Task: estimate the r²SCAN+rVV10 result for a Br atom (bonded to Si, and to Ru of the surface; one of 3 alike) of intact adsorbed SiBr4 on (2×2)-O/Ru(0001) (0.25 ML, hcp hollow) (adsorbate coverage of 0.99 per nm²) (remark: at best metastable, as a reacted form is lower).
Answer: bonded Br–Si distance 2.43 angstrom, r(Br_ads–Ru_surf) 2.78 angstrom and vertical position with respect to the top non-H surface atom prior to adsorption 1.5 angstrom